{"formula": "ZrO2(101) (P42/nmc)/Ag3PS4(100) (Pmn21) interface", "xc": "r2SCAN+rVV10", "ideal work of separation [J/m^2]": 0.58, "minimum interfacial distance [Å]": 2.23, "interface dipole barrier [eV]": 0.21}